DFT results

Formula, Space group, System, Theory, Remark, Result
3C-SiC, F-43m, "Cr_i center, defect charge +1, spin moment 5 μ_B, concentration 1·10²⁰ cm⁻³, neglecting scattering by free electrons and holes", HSE06 (partly with r2SCAN force constants) + T-matrix and Boltzmann transport, the same calculation in r2SCAN missed its lab check on dopants that give free carriers; the defect's scattering is probably a little low; leaves out scattering by the defect's spin or reorientation; may not be converged in the phonon mesh, κ_L reduction at 300 K 58 %; defect contribution to the thermal resistivity at 300 K 2.6 m K/kW
bixbyite In2O3, Ia-3, "Y on In's site, C2-symmetric In site, charge +2, no free-carrier scattering, 1e20 defects/cm³", r2SCAN + T-matrix and Boltzmann transport, this method missed its lab check on dopants that give free carriers; the defect's scattering is probably a little low, κ_L reduction at 300 K 17 %; defect contribution to the thermal resistivity at 300 K 15 m K/kW
InN, -, "Si_In center, charge state +1, free-carrier scattering neglected, defect concentration 1 × 10²⁰ cm⁻³, directionally averaged", r2SCAN + T-matrix and Boltzmann transport, this method missed its lab check on dopants that give free carriers; the defect's scattering is probably a little low, κ_L reduction at 300 K 49 %; defect contribution to the thermal resistivity at 300 K 8.2 m K/kW
cubic BAs, F-43m, "Si_i center, with 1 × 10²⁰ cm⁻³ of charge-neutral defects", r2SCAN + T-matrix and Boltzmann transport, this method missed its lab check; its structure depends on the supercell's size, κ_L reduction at 300 K 94 %; defect contribution to the thermal resistivity at 300 K 11 m K/kW
C, Fd-3m, "Mo_C center, q = +2, Mo relaxed off-site, no electron–phonon scattering, defect density 1e20 cm⁻³", r2SCAN + T-matrix and Boltzmann transport, this method missed its lab check on dopants that give free carriers, κ_L reduction at 300 K 83 %; defect contribution to the thermal resistivity at 300 K 2.1 m K/kW
ZnTe, -, "Sn_Zn center, 1×10²⁰ cm⁻³ neutral defects, tin relaxed off-site into a vacancy–interstitial-like configuration", r2SCAN + T-matrix and Boltzmann transport, this method missed its lab check, κ_L reduction at 300 K 54 %; defect contribution to the thermal resistivity at 300 K 66 m K/kW
beta-Si3N4, -, "P_N center, Wyckoff 6h (N), charge -2, P off-centre, without free-carrier scattering, 1e20 cm⁻³ defects, averaged over crystal directions", PBEsol (partly with r2SCAN force constants) + T-matrix and Boltzmann transport, the same calculation in r2SCAN missed its lab check on dopants that give free carriers; the defect's scattering is probably a little low; this method makes the pure crystal's conductivity far too high; a defect's relative effect may be much too large, κ_L reduction at 300 K 59 %
AlN, -, "Mo_Al center, charge state -1, 4 unpaired electrons, free-carrier scattering neglected, defect concentration 1 × 10²⁰ cm⁻³, directionally averaged", PBEsol (partly with r2SCAN force constants) + T-matrix and Boltzmann transport, "the same calculation in r2SCAN missed its lab check on dopants that give free carriers; the defect's scattering is probably a little low; leaves out scattering by the defect's spin or reorientation; rough, as an atom is too loosely held to be harmonic; rough, as its distortion may be an artifact of one k-point", κ_L reduction at 300 K 69 %; defect contribution to the thermal resistivity at 300 K 7.3 m K/kW